First-principles data

Si(110), with one H on each top Si atom versus amorphous HfO2 with 6.7 OH per nm², initial uptake of MoO2Cl2 after the inhibitor butanethiol (100 Pa; a full layer wherever it stays), precursor at 10 Pa
functional: transition-state theory on rev-vdW-DF2//r2SCAN+rVV10 (no better than guessing on published processes)
remark: this method missed its lab check on sticking probabilities; first steps on ideal surfaces, not a film's selectivity; one patch of a glass that a learned potential made; the limits are for a further step that takes 1 s or no time; this approach missed its lab check on selectivity; uptake on H-terminated Si(110) is rough
lower limit of log10 of the uptake rate on H-terminated Si(110) over that on HfO2 (250 °C): -10.3
upper limit of log10 of the uptake rate on H-terminated Si(110) over that on HfO2 (250 °C): -5.1